Calculated properties

When Cu2ZnSnS4 in P-42m is calculated with DFT (r2SCAN), the E − E(I-4) is 3.44 meV/atom.